[DD-PBE0 on HSE06 geometries] hexagonal GaN, Si on the Ga site paired with a Ga monovacancy (Si_Ga–V_Ga), charge 0, spin 1, about C1 symmetry, nucleus: Ga with 4 N at 1.93 to 1.95 Å, 1.93 Å from the atom with the most spin (remark: the ground state is unsure; the isotropic part lacks core polarization): Fermi contact term for ⁶⁹Ga = -46.1 MHz, anisotropic part (A∥ − a_iso)/2 of the ⁶⁹Ga hyperfine interaction = 1.77 MHz